Q: What does r2SCAN+rVV10 give for an O dangling bond (backed by three Hf) with Cl in place of the O near the interface of amorphous HfO2 on monolayer WS2 (a-HfO2 side of interface 1, d = 1.9 Å) (remark: one site in one model; not checked against measurements)?
A: The passivation reaction energy (negative if exothermic) exchanging atoms with Cl2 molecules and O2 molecules (Fermi level at mid-gap of monolayer WS2) is 0.04 eV.